DFT results

r2SCAN meta-GGA gives TaMoRu3Co3 (P-4m2) a mass density of 12.12 g cm⁻³, a mean NN distance of 2.630 Å, a cell parameter a of 3.741 Å, a c of 7.412 Å and a ⟨d⟩ from the Mo site to its 12 NNs of 2.640 Å. r2SCAN meta-GGA gives Pt$_2$WTiSi$_2$ (P2$_1$/m, monoclinic) a mass density of 12.79 g cm⁻³, a mean NN distance of 2.423 Å, a cell parameter a of 6.305 Å, a b lattice parameter of 3.841 Å, a c of 7.269 Å and a β angle of the conventional unit cell of 90.39 °. GGA-PBEsol gives Al$_2$Ta$_3$S$_6$ (R32, rhombohedral) a mass density of 6.837 g cm⁻³, a mean NN distance of 2.483 Å, a cell parameter a of 5.632 Å, a c of 20.93 Å and a ⟨d⟩ from the Al site to its 9 NNs of 2.858 Å. HSE06 hybrid DFT predicts that ordered Hf$_{0.75}$Zr$_{0.25}$O$_2$ (Cm, monoclinic) has a mass density of 10.66 g cm⁻³, a mean NN distance of 2.125 Å, a cell parameter a of 11.03 Å, a b lattice parameter of 6.614 Å, a c of 8.480 Å and a β angle of the conventional unit cell of 130.5 °.